Calculated properties

| Crystal | Space group | Method | Result |
|---|---|---|---|
| Pb2MgNpO8 | Cmmm | DFT (r2SCAN) | CBM effective mass 1.90 m_e |
| RbSbO2 | C2/c | DFT (r2SCAN) | oxygen 2p occupation number per atom 5.1; band center ε_2p − E_VBM of occupied O states -2.74 eV |